DFT results

α-cristobalite SiO2(101) with 4.9 single silanols per nm², etch step (*NH)Si(CH3)3 + HF(g) → *NH2 + SiF(CH3)3(g) (HF breaking the last Si-N back bond), 1.63 nm² cell by r²SCAN+rVV10 (remark: this method missed its lab check on barriers; a higher saddle may lie on the way; the saddle covers only a later part of the step; the saddle covers only part of the step) → activation energy of the reverse reaction starting from the adsorbed products 0.93 eV
β-Si3N4(0001) with 6.0 NH2 and 6.0 NH per nm², reaction N-MoF5* + N2H4 → N-MoF4(NHNH2)* + HF (co-reactant's ligand exchange; following N-H* + MoF6 → N-MoF5* + HF; the grafted Mo is bonded to one N of the surface; one surface proton has also moved), 1.50 nm² cell by r²SCAN+rVV10 (remark: this method missed its lab check on barriers; a higher saddle may lie on the way; the saddle covers only a later part of the step; the saddle covers only part of the step) → reverse reaction barrier relative to the adsorbed product state 0.46 eV
AlN(10-10) surface with one terminal Al-F bond per top-layer Al and one terminal N-H bond per top-layer N, etch step *Al + *NH2 + HCl(g) → *Al-Cl + NH3(g) (HCl turning NH2 into NH3; once the site has reacted with 1 HCl), 0.93 nm² cell by r²SCAN+rVV10 (remark: not checked against measurements; a higher saddle may lie on the way; includes the relief of any strain from the step before; the saddle covers only a later part of the step; the saddle covers only part of the step) → back-reaction barrier from an intermediate 3.34 eV
Si(100)-(2×1) surface with every surface dimer terminated by one Br per atom, etch step (*Si)2SiBr2 + Br2(g) → (*Si)SiBr3 + *SiBr (Br2 breaking the Si-Si back bond; once the site has reacted with 1 Br2), 1.18 nm² cell by HSE06-D3(BJ)//r²SCAN+rVV10 with a ωB97M-V cluster correction (remark: r2SCAN+rVV10 missed its lab check on barriers; a higher saddle may lie on the way; a ligand bridges two atoms, which the equation doesn't show; a lower path may exist; includes the strain of a crowded layer; one ligand starts as a bridge to another atom; other bonds change too; the saddle covers only a later part of the step; the saddle covers only part of the step) → activation energy of the reverse reaction 2.59 eV